PW91 run on δ′-Ti2N, (110) face, 10.2-Å-thick slab finished: density of states at the Fermi energy = 0.761 states/eV per atom
PBE run on RbAuIBr2 [P-1, triclinic], neutral Rb self-interstitial, cell size N_atoms = 30 finished: computed largest spacing between adjacent energy levels near the Fermi level = 1.017 eV, computed highest occupied to lowest unoccupied eigenvalue gap = 0.000 eV
revPBE run on WP, (100) thin film, ~11 Å thick, outermost P replaced by N finished: DOS near EF (about ±0.2 eV) = 0.602 states/eV per atom
PBEsol run on SnGeSi14 [Cm, monoclinic] finished: mixing enthalpy with respect to Pm GeSi7 and Pm SnSi7 = 3.284 meV per atom